Calculations on the CeBS3(010) surface (space group Pna21) (outermost layer S, subsurface S) with DFT-r2SCAN yield a depth of the slab's highest occupied state below the vacuum level of 5.26 eV and a directionally averaged tensile surface stress of 0.6 N/m.